crystal	space group	method	enthalpy of formation [eV atom⁻¹]
MgZn4Se4Te	Cm	HSE06	-0.92